First-principles data

In2B4P3Sb3 (space group No. 156); r2SCAN; electronic DOS in a window of about ±0.4 eV centered on the Fermi energy 0.169 states/eV per atom
NiAg8In5 (space group Amm2), at 20 GPa; LDA; electronic DOS in a window of about ±0.4 eV centered on the Fermi energy 0.300 states/eV per atom
Zr3As4 (space group No. 220), uniaxially strained by -2.4% along [001], zero transverse strain; MS-PBEl; electronic DOS in a window of about ±0.4 eV centered on the Fermi energy 0.246 states/eV per atom
Y8C2BiSb3 (space group No. 38); PBEsol; electronic DOS in a window of about ±0.4 eV centered on the Fermi energy 0.695 states/eV per atom; Hill-averaged shear modulus G_H 32.55 GPa; Young's modulus E in the Hill approximation 84.86 GPa; VRH Poisson's ratio 0.303; longitudinal sound velocity v_l (polycrystalline) 4.314 km s⁻¹; polycrystalline shear wave velocity 2.292 km s⁻¹
SnAuSb (space group No. 129); HSE06 (remark: doubtful); electronic DOS in a window of about ±0.4 eV centered on the Fermi energy 0.381 states/eV per atom
PdFe3Ir3 (space group No. 63), pressurized to 9 GPa; TM; electronic DOS in a window of about ±0.4 eV centered on the Fermi energy 0.987 states/eV per atom; maximum local spin moment 2.647 μB
Pt10Mg2As3P (space group No. 5), lattice fixed to that of Mg2Ni10As3P; PBEsol; electronic DOS in a window of about ±0.4 eV centered on the Fermi energy 0.342 states/eV per atom
V9S8 (space group No. 1); LDA; electronic DOS in a window of about ±0.4 eV centered on the Fermi energy 0.633 states/eV per atom
Pb5Si10C (space group P3m1); vdW-DF2; electronic DOS in a window of about ±0.4 eV centered on the Fermi energy 0.265 states/eV per atom
SnZr4Te10 (space group No. 12); SCAN+rVV10; electronic DOS in a window of about ±0.4 eV centered on the Fermi energy 0.301 states/eV per atom
Al9NbTi2 (space group No. 12), (001) biaxial strain, ε_∥ = +3%, ε_⊥ = 0; r2SCAN; electronic DOS in a window of about ±0.4 eV centered on the Fermi energy 0.343 states/eV per atom; strain energy E_s 24.20 meV per atom; half-trace of the in-plane stress tensor (compression negative) 7.851 GPa
ZrTaCSn (space group No. 186); r2SCAN; electronic DOS in a window of about ±0.4 eV centered on the Fermi energy 0.444 states/eV per atom
pyrochlore V2Lu2O7, ISPIN = 1; r2SCAN; electronic DOS in a window of about ±0.4 eV centered on the Fermi energy 0.879 states/eV per atom; ΔE with respect to the FM-initialized state 485.2 meV per V atom
Ti2WZr2C5 (space group No. 166), pressurized to 16 GPa; r2SCAN; electronic DOS in a window of about ±0.4 eV centered on the Fermi energy 0.220 states/eV per atom
Os2BC (space group No. 187); EV93 (remark: doubtful: the average over energy may be far from the value at the Fermi level itself, and can even change the other way); electronic DOS in a window of about ±0.4 eV centered on the Fermi energy 0.360 states/eV per atom
Al3Ni2Ru4Ti3 (space group No. 164), P-3m1 site ordering, fraction of unlike pairs = 33%; OFR2; electronic DOS in a window of about ±0.4 eV centered on the Fermi energy 0.401 states/eV per atom; DOS spin polarization near E_F 8.79 %; maximum local spin moment 0.330 μB